formula & system & method & remark & E$_{t}$ − E$_{v}$ (+4/0), a-InGaZnO$_{4}$ [eV] \\
\hline
N on the O site near the a-SiO$_{2}$/a-InGaZnO$_{4}$ heterointerface (interface model 2) & in the amorphous InGaZnO$_{4}$, 1.5 Å away from interface 1 & DFT (r2SCAN) & one site in one model; the glass itself may hold the carrier; the defect moves or rebonds away from this site; an unsure charge correction; the same calculation in HSE06 missed its lab check & 0.98 \\